First-principles data

When Ga2VO4(PO4) (No. 5) is calculated with r²SCAN+U, the compression modulus is 12 GPa.
We ran r2SCAN on Li4CrH4O (I4/m) and found that its formation energy is -0.79 eV atom⁻¹.
We ran PBE on BeH(BH4) (I212121) and found that its magnetic moment is 0.00 μ_B/atom.
Experimentally, CaMn6SiO12 (I41/acd) has a density of 4.65 g/cm³ (neltnerite, X-ray cell). When neltnerite (CaMn6SiO12) is calculated with r²SCAN+U, the density is 4.59 g/cc and the formation energy ΔEcp relative to the most competing phases is -12 meV atom⁻¹.
When Al2B2P2O11 (No. 44) is calculated with DD-r²SCANH, the lowest direct band-to-band transition energy minus band gap in DD-r2SCANH is 0.00 eV.
When RbVF3 (No. 166) is calculated with r²SCAN+rVV10, the maximum atomic magnetic moment μ_max is 2.16 μ_B, the volume magnetization μ0M is 0.00 T and the energy of the lowest non-ferromagnetic order relative to the ferromagnetic state is -160.5 meV per magnetic atom.
When KSrAs (No. 129) is calculated with r2SCAN, the electronic dielectric permittivity εel (r2SCAN meta-GGA) is 5.27.
We ran r²SCAN+rVV10 on Heusler Rh2MnGe (No. 225) and found that its V/N is 13.6 Å³/atom.